Computed values

Formula & Space group & Theory & Remark & Energy of formation [eV/atom] & measured \\
\hline
In2S3 & Cc & PET-OMAD-S+D3(BJ) (machine-learned potential) & - & -0.64 & In2S3 (I41/amd): formation enthalpy = -356 kJ/mol \\
Hf2ZrSnS8 & I-42m & AM05 & doubtful: it includes the strain energy of another functional's geometry & -1.05 & - \\